Formula; Space group; Method; Remark; Conduction-band effective mass [m_e]
HfSrP2O8; P-3; vdW-DF3-opt1; doubtful: this method may have relaxed the cell to another structure than the given one; 1.09
Sc2MgSeSTe2; P1; HLE17; -; 2.16
SrSiAs2; I-42d; HISS; -; 0.37
CSi9; I-4; GFN1-xTB (tight binding); doubtful; 0.42